Simulation summary

| crystal | space group | case | method | result | lab value |
|---|---|---|---|---|---|
| rock-salt BaO | Fm-3m | - | the study of doping limits (r2SCAN, against HSE06's band edges) | p-type doping limit above the VBM 0.30 eV; n-type Fermi-level limit below EC -0.73 eV | - |
| SrBS2 | C2/m | - | HSE06 | computed smallest valence-to-conduction band separation at the same k-point 1.73 eV; computed band gap in the presence of spin-orbit coupling 1.73 eV | - |
| Zn12Y | I4/mmm | - | r2SCAN | ΔHf -0.21 eV atom⁻¹ | - |
| Ta2La5O12 | C2/m | - | PBE0 | computed smallest valence-to-conduction band separation at the same k-point 2.48 eV; density 7.02 g cm⁻³ | - |
| alpha-Hg2Te2O7 | - | - | r2SCAN | density 8.48 g cm⁻³; signed distance to the hull of all other phases (positive above) 6 meV atom⁻¹; cohesive energy per atom 3.13 eV atom⁻¹ | - |
| AuCs2F(102) | Pnma | - | r2SCAN+rVV10 | surface energy 0.25 J/m^2 | - |
| Pd3NiSi4(101) | Pm | spin polarisation off | r2SCAN | surface energy 1.49 J/m^2 | - |
| Li4RhH4 | I4/m | (110) surface | r2SCAN | work function φ 1.49 eV | - |
| CaNi3B2 | P6/mmm | (10-11) surface, no spin | PBEsol | work function φ 3.61 eV | - |
| Y8AlSi2O20As | P1 | neutral O vacancy | r2SCAN | vacancy-induced change in total magnetic moment 0.00 Bohr magnetons | - |
| Cu2SiTe2Se | Cmc21 | - | r2SCAN+rVV10 | ΔHf -0.14 eV atom⁻¹ | - |
| Bi2O3 | P21212 | - | r2SCAN | density 8.57 g cm⁻³; signed distance to the hull of all other phases (positive above) 33 meV atom⁻¹; cohesive energy per atom 3.87 eV atom⁻¹ | Bi2O3 (P21/c): cohesive energy = 1735.6 kJ/mol, or 3.5977 eV per atom (298.15 K, enthalpy of atomisation at 298 K); Bi2O3 (α, P21/c): density = 9.4 g/cm³ (X-ray density) |
| Nb11Ag3CaO30 | R3 | - | r2SCAN | ΔHf -2.65 eV atom⁻¹ | - |
| Pd2Ti3Te | I4/mmm | - | r2SCAN | density 6.72 g cm⁻³; signed distance to the hull of all other phases (positive above) 92 meV atom⁻¹; cohesive energy per atom 4.65 eV atom⁻¹; total DOS at the Fermi energy 0.57 per eV per atom | - |
| Ba8Pt3Bi3 | R3 | - | r2SCAN+rVV10 | ΔHf -0.93 eV atom⁻¹ | - |
| Ca3La2Ni6 | R-3m | - | r2SCAN+rVV10 | volume per atom 23.3 Å^3/atom | - |